Simulation summary

r2SCAN run on Ir3Te2Se6 in R-3 finished: electric field gradient Vzz at Ir = -5.84 ×10²¹ V/m², electric field gradient asymmetry η at the iridium nucleus = 0.78, unsigned quadrupole coupling constant (QCC) of Ir = 115 MHz, frequency of the uppermost Ir NQR line = 63.1 MHz
r2SCAN run on BaIrZn3 in Imma, No. 74 finished: electric field gradient Vzz at Ir = 5.78 ×10²¹ V/m², electric field gradient asymmetry η at the iridium nucleus = 0.86
r2SCAN run on Ca2Pt4AgGe3 in P-4m2, No. 115 finished: electric field gradient Vzz at Ag = 0.15 ×10²¹ V/m²
r2SCAN run on La2PtAu in Pmc2_1, No. 26 finished: electric field gradient Vzz at Pt = 14.1 ×10²¹ V/m², electric field gradient asymmetry η at the platinum nucleus = 0.83, electric field gradient Vzz at Au = 15.1 ×10²¹ V/m², electric field gradient asymmetry η at the gold nucleus = 0.77, unsigned quadrupole coupling constant (QCC) of Au = 200 MHz, frequency of the uppermost Au NQR line = 109 MHz
r2SCAN run on Ba8IrPt2Au in Cmmm, No. 65 finished: electric field gradient Vzz at Ir = 1.58 ×10²¹ V/m², electric field gradient asymmetry η at the iridium nucleus = 0.53, unsigned quadrupole coupling constant (QCC) of Ir = 31.1 MHz, frequency of the uppermost Ir NQR line = 16.3 MHz, electric field gradient Vzz at Pt = 5.77 ×10²¹ V/m², electric field gradient asymmetry η at the platinum nucleus = 0.76
r2SCAN run on Pd3Pt2Zn2 in C2/m, No. 12 finished: electric field gradient Vzz at Pt = -5.51 ×10²¹ V/m², electric field gradient asymmetry η at the platinum nucleus = 0.33
r2SCAN run on Sr2Pd6AuSb in C2/m, No. 12 finished: electric field gradient Vzz at Au = -37.5 ×10²¹ V/m², electric field gradient asymmetry η at the gold nucleus = 0.23
r2SCAN run on Ni2Cu6Au in R-3m, No. 166 finished: electric field gradient Vzz at Au = -7.66 ×10²¹ V/m², electric field gradient asymmetry η at the gold nucleus = 0.00, unsigned quadrupole coupling constant (QCC) of Au = 101 MHz, frequency of the uppermost Au NQR line = 50.7 MHz
r2SCAN run on LaMgIrZn2 in Imm2, No. 44 finished: electric field gradient Vzz at Ir = -29.1 ×10²¹ V/m², electric field gradient asymmetry η at the iridium nucleus = 0.21, unsigned quadrupole coupling constant (QCC) of Ir = 575 MHz, frequency of the uppermost Ir NQR line = 289 MHz
r2SCAN run on CaHfZrIr2 in I-4m2, No. 119 finished: electric field gradient Vzz at Ir = -26.2 ×10²¹ V/m², electric field gradient asymmetry η at the iridium nucleus = 0.11, unsigned quadrupole coupling constant (QCC) of Ir = 516 MHz, frequency of the uppermost Ir NQR line = 259 MHz
r2SCAN run on Hf2NbAu in P4/mmm, No. 123 finished: electric field gradient Vzz at Au = -28.9 ×10²¹ V/m², electric field gradient asymmetry η at the gold nucleus = 0.00, unsigned quadrupole coupling constant (QCC) of Au = 382 MHz, frequency of the uppermost Au NQR line = 191 MHz
r2SCAN run on Mg2PtZn6 in P-3m1, No. 164 finished: electric field gradient Vzz at Pt = -13.3 ×10²¹ V/m², electric field gradient asymmetry η at the platinum nucleus = 0.00